DFT results

With RPBE, we obtain for an O vacancy near the interface of amorphous HfO2 on amorphous SiO2 (0.6 Å into the amorphous HfO2 from interface 2, total charge 0, reaction: the O vacancy + H2 → 2 H on its cations) (remark: one path at one site in one model; not checked against measurements) an activation barrier in the forward direction of 0.23 eV, an activation energy of the reverse reaction of 1.73 eV and an energy of the final state relative to the initial state of -1.50 eV.
With r2SCAN+rVV10, we obtain for an O vacancy in the near-interface region of SiO$_2$ on strained Si$_{0.75}$Ge$_{0.25}$(001) (matched to Si) (0.9 Å into the Si0.75Ge0.25 from interface 1, total charge 0, reaction: Si-Si + H2O → Si-OH + H-Si) (remark: one path at one site in one model; the bonds that change differ from those named; the reactants have a lower arrangement; not checked against measurements) an activation barrier in the forward direction of 0.35 eV and an energy of the final state relative to the initial state of -1.12 eV.
Calculations on threefold-coordinated Si atom bonded to two Si and one O, close to the HfSiO$_4$/Si(001) interface (0.7 Å into the Si from interface 1, the upper (001) face of Si against HfSiO4, total charge 0, reaction: among the atoms of Si• + HCl, a step that breaks O-Hf and O-H and forms Si-H and Si-Cl) with HSE (remark: one path at one site in one model; a more direct path may be much lower; the start was held apart, and is no minimum; not checked against measurements) yield an activation barrier in the forward direction of 0.48 eV.